{"formula": "cubic diamond (carbon)", "case": "substitutional Na, neutral, 3 unpaired electrons", "xc": "DFT (PBEsol)", "remark": "from a small supercell, whose images affect the defect strongly; rough, as a distortion around the defect is nearly unstable", "Na–C stretching force constant for the 3 nearest C neighbors [eV/Å²]": 18.5, "spring constant along the line from sodium to the 4th closest carbon atom [eV/Å²]": 16.8}